Co replacing Ru at the coincidence heterointerface of RuAl(110) and the N-terminated (111) face of TiN (one solute atom per 1.64 nm², matched at 13:21 surface cells, rotated by 11.3°, TiN strained by 1.7% and -1.2%) was studied in RPBE (remark: the same calculation in r2SCAN missed its lab check; an idealized interface, with no sites tried inside the TiN), where its Rice-Wang embrittlement energy per solute atom, signed negative for embrittlers and positive for cohesion enhancers, solute ending up on the RuAl fracture surface equals 0.49 eV.
The reaction Si-O + CH3OH → Si-OCH3 + H-O of one molecule with one Si-O bond in OSG network (SiCOH) of composition Si30C10O55H30 with a third as many CH3 groups as silicon atoms (at one 1.64 Å bond picked as typical, with the attacked Si bonded to 3 O and 1 C, and the leaving O to 2 Si at an angle of 132° to the bond) was studied in rev-vdW-DF2 on r2SCAN+rVV10 geometries (remark: barely checked against measurements; the glass is a bond-switching model; probably about 0.2 eV too low, to judge by coupled cluster on molecules), where its ETS (vs. free gas + empty glass) equals 1.19 eV and its barrier height from the molecule's lowest-energy configuration adjacent to the bond equals 1.58 eV.
Within HSE06 on r2SCAN geometries, the As vacancy at the Ga core of the Frank partial of vacancy type in gallium(III) arsenide (F-43m, #216) (Burgers vector 1/3⟨111⟩, line along ⟨110⟩, fault plane (111), lowest core structure found, one defect per 16.0 Å of line) (remark: the same calculation in r2SCAN missed its lab check in Si; includes the potential of a charged line, which depends on the cell; may include the metastable core's own relaxation) is found to have a binding energy to the dislocation (positive = attractive) for a mid-gap Fermi level, charge state -1 at the core and +1 in the bulk of 1.98 eV and a defect–dislocation binding energy for q = -1, positive for attraction of 2.22 eV.
A C atom (bonded to 2 H, N and C; one of 4 alike) of intact adsorbed Hf(NEtMe)4 on bare Ir(111) (coverage 0.63 per nm²) was studied in r2SCAN ΔSCF on r2SCAN+rVV10 geometries (remark: its lab check passed, but had no case like this; a charge-transfer final state, so the main line may lie higher), where its binding energy of the C 1s photoemission line (zero at the Fermi level, calibrated using one measured line) equals 285.49 eV.
H2O on Cp-precovered Mo(321) (2.4 Cp/nm²) (1.67 nm² cell) was studied in r2SCAN+rVV10//rev-vdW-DF2 (remark: the same calculation in rev-vdW-DF2 missed its lab check on clean surfaces; the layer has a lower arrangement that the search missed; the clean surface's cell may differ in width), where its adsorption energy penalty vs. the clean surface (positive = weaker binding) equals 0.26 eV.
Al on a lattice site complexed with Be on a lattice site (AlC–BeC) in cubic diamond (carbon) (charge +1, spin 1, about C3v symmetry, nucleus: C with 3 C at 1.50 to 1.52 Å and 1 Al at 1.96 Å, with the most spin, mean of 3 alike) was studied in PBEsol on HSE06 geometries, where its ¹³C Fermi contact term a equals 22.7 MHz, its ¹³C anisotropic hyperfine parameter b (A∥ = a + 2b) equals 14.3 MHz and its site spin magnetisation (Voronoi-cell integration) equals 0.251 electrons.
Li on Zn's site next to Zn on Ga's site in InGaZnO4 (P2/m) (Ga and Zn ordered in rows, charge +1, spin 3/2, about C1 symmetry, nucleus: Zn with 5 O at 1.94 to 2.20 Å, part of the defect, 5.18 Å from the atom with the most spin) was studied in HSE06 (remark: the isotropic part lacks core polarization), where its isotropic hyperfine coupling constant of ⁶⁷Zn equals -8.66 MHz and its axial hyperfine parameter b(⁶⁷Zn) (where A∥ = a + 2b) equals 0.25 MHz.
Within rev-vdW-DF2, a 5-atom Cu cluster on α-cristobalite SiO2(101) with 2.4 OSiMe3 and 2.4 OH per nm² (lowest form found, unreacted with the surface) (remark: the same calculation in r2SCAN+rVV10 missed its lab check; an atom lies within the surface; may include a change of the surface itself; includes the cost of raising sunken adatoms to the surface; a cluster changed between flat and heaped in this method; the flat form isn't level) is found to have an average adatom–adatom binding energy per atom of the cluster, isolated-adatom reference (positive = attractive) of 1.46 eV.
Ga on Sn's site next to Ga on Sn's site in rutile SnO2 (P42/mnm) (charge -1, spin 1/2, about Cs symmetry, nucleus: Ga with 6 O at 1.94 to 2.17 Å, part of the defect, 2.17 Å from the atom with the most spin) was studied in DD-PBE0 on HSE06 geometries, where its CQ(⁶⁹Ga) equals 12.1 MHz and its site spin magnetisation (Voronoi-cell integration) equals -0.006 electrons.
Cr on the Mo site (CrMo) in molybdenum hemicarbide (Pbcn, #60) was studied in r2SCAN, where its partial charge on chromium from Bader analysis equals 0.92 e, its Cr magnetic moment equals 2.14 Bohr magnetons, its defect relaxation volume equals -2.4 Å³ and its shortest Cr-C interatomic distance equals 2.05 Å.
Within HSE06, C on the N site complexed with a N vacancy defect (CN–VN) in disilicon dinitride oxide (Cmc21, #36) (in its lowest form at each charge) (remark: the supercell may bias an open shell's anisotropy; not checked against measurements) is found to have a lowest principal value of the elastic dipole tensor for q = -1, EF = E_VBM (positive = expansive) of -10.6 eV, a P2 (principal elastic dipole components ordered P1 ≤ P2 ≤ P3, positive = expansive), q = -1, EF = E_VBM of 4.1 eV and a highest principal component of the elastic dipole tensor, P_max (charge state -1, Fermi level at the valence band maximum, positive for expansion of the host) of 16.0 eV.
N on O's site next to N on O's site in monoclinic HfO2 (P21/c) (on the O site with 3 Hf neighbours at a mean 2.08 Å and the O site with 3 Hf neighbours at a mean 2.08 Å, net spin 1 μB at charge +1 and 0 μB at charge 0) was studied in HSE06 (remark: it has rearranged away from the named sites; one charge is never the lowest (negative U); the host also self-traps holes; such energies were too low in their lab check), where its vertical emission energy for radiative hole capture at charge state 0 equals 1.41 eV and its E_opt (vertical), hole photoionization to the valence band from charge +1 equals 4.16 eV.
Within DD-RSH-CAM, B on Al's site in α-Al2O3 (R-3c) (remark: the carriers may be the host's own; a charge may not be stable; a further charge may be stable) is found to have a maximum stable charge state of 3 e.
Within B3LYP-D4/C-PCM, the second intermediate in the aqueous cleavage of the B-N bond of B(NH2)2-NHB(NH2)2 (a cluster model of boron nitride) by H3PO4 (3 further explicit waters, etchant at 1 mol/L, associative path; at this point: adduct) is found to have a B–N(leaving group) distance of 1.580 Å, a length of the new B-O bond of 1.416 Å and an angle subtended at the central atom by the added group and the leaving group of 112 degrees.
Ge on the Y site complexed with a native O interstitial (Ge_Y–O_i) in C-type yttrium(III) oxide (in its lowest form at each charge) was studied in r2SCAN (remark: not checked against measurements), where its relaxation volume ΔV_rel of the +2 charge state, Fermi energy at the valence band edge equals -3.2 Å³ and its defect relaxation volume in charge state +2 at EF = E_CBM equals 5.5 Å³.
Bi on a lattice site complexed with Zn on a lattice site (BiSi–ZnSi) in elemental silicon (charge 0, spin 1/2, about Cs symmetry, nucleus: Si with 1 Zn at 2.33 Å and 3 Si at 2.33 to 2.35 Å, 4.03 Å from the atom with the most spin, mean of 2 alike) was studied in DD-PBE0 on HSE06 geometries (remark: probably depends on the cell's size; rough, as it's sensitive to the k-mesh; the isotropic part lacks core polarization), where its isotropic hyperfine interaction with the ²⁹Si nucleus equals -5.64 MHz and its b(²⁹Si) (A∥ = a + 2b) equals -5.09 MHz.
C on the O site complexed with Sr on the Zr site (CO–SrZr) in monoclinic zirconium oxide (P21/c, #14) (charge -1, spin 1/2, on the O site with 3 Zr at a mean 2.09 Å, about C1 symmetry, nucleus: Zr with 6 O at 2.04 to 2.32 Å and 1 C at 2.27 Å, 2.27 Å from the atom with the most spin) was studied in PBEsol on HSE06 geometries (remark: the isotropic part lacks core polarization), where its ⁹¹Zr dipolar hyperfine term T (A∥ = a_iso + 2T) equals -1.39 MHz.
the aqueous cleavage of the Si-N bond of SiH3-NHSiH3 (a cluster model of hydrogen-rich nitride or polysilazane) by F⁻ (3 further explicit waters, etchant at 1 mol/L, associative path) was studied in r2SCAN-D4/SMD//B3LYP-D4 (remark: this method missed its lab check; rough, as its top isn't a saddle; ωB97M-V's Si-N barriers are far below those from measured etch rates), where its log10(k_Eyring/s⁻¹) per bond at 25 °C with 1 mol/L etchant equals 0.0.
B on the Ga site complexed with Be on the Ga site (BGa–BeGa) in gallium(III) nitride (net spin 1 μB at charge 0 and 0 μB at charge -1) was studied in r2SCAN (remark: the pair isn't bound at some charges; such values missed their lab check), where its ħΩ (charge 0, 0/-1 configuration coordinate) equals 38 meV, its Franck–Condon shift dFC in charge state -1, from the geometry of charge state 0 equals 0.95 eV, its Huang–Rhys S of the final charge state -1 after a vertical transition at the geometry of charge state 0 equals 21, its ħΩ (charge -1, 0/-1 configuration coordinate) equals 41 meV and its full width at half maximum of the emission band at 0 K for electron capture at charge 0 equals 0.42 eV.
Within rev-vdW-DF2 on r2SCAN+rVV10 geometries, isolated W atom on substrate-free 1H-MoS2 single layer with two side-by-side through-thickness S divacancies (remark: the same calculation in r2SCAN+rVV10 missed its lab check; at its deepest site the atom has taken the place of one Mo, which it pushed off) is found to have an E_ads at the most favorable site, referenced to the isolated atom, positive for binding of 6.93 eV and a ΔE_min (ref. adatom on pristine sheet) of -4.79 eV.
Within HSE06 on r2SCAN geometries, Si3Ge (P-4m2) with Be on 2.08% of the Si sites (7.5×10²⁰ cm⁻³) (ordered alloy, periodic array of neutral dopants, site beside 2 Si and 2 Ge, at the undoped r2SCAN lattice, site symmetry mm2, no spin-orbit coupling) (remark: not checked against measurements; another form is close in energy, and other methods may prefer it) is found to have a Fermi level depth below the valence band maximum (undoped host, rigid-band approximation, same hole concentration) of 0.423 eV and a Fermi-level DOS of the undoped crystal in the rigid-band approximation (RBA) at the same hole density p of 5.9e+21 per eV per cm³.
Within HSE06 on r2SCAN geometries, an O atom (bonded to 3 Ga at 1.86 to 2.24 Å) in amorphous ternary oxide containing indium and gallium in a mole ratio of 1 to 5 (defect-free, quenched sample 8) (remark: such values missed their lab check; a learned potential made the glass) is found to have a ¹⁷O quadrupole coupling C_Q (eQV_zz/h) of 5.95 MHz.
Within rev-vdW-DF2, the formation of Rh(CH2CHCH)(CO)2* and H* from Rh(CH2CHCH2)(CO)2* on the Al/Rh-terminated RhAl(110) slab at an initial coverage of 15.8 Rh* per nm² (1.01 nm² cell) (remark: this method missed its lab check on clean surfaces' barriers; it may split as it lands) is found to have an Ea from the adsorbed reactant of 0.24 eV.
Within r2SCAN+rVV10//rev-vdW-DF2, the surface step SiH3CH3* → CH3* + SiH3* on Si-terminated tetragonal MoSi2(112) with a preadsorbed I coverage of 5.6 nm⁻² (1.24 nm² cell) (remark: the same calculation in rev-vdW-DF2 missed its lab check on clean surfaces' barriers; the barrier may be far too high, as the path may not begin at the reactant's lowest pose; the surface itself rearranges; the layer rearranges into a higher form than its reference, and a lower one may exist; the search may have missed a lower arrangement of the layer; the clean surface was searched harder than the layer; it binds differently on the clean surface) is found to have a coverage-induced shift of the transition-state energy from its clean-surface value, both relative to the gas phase of 1.02 eV.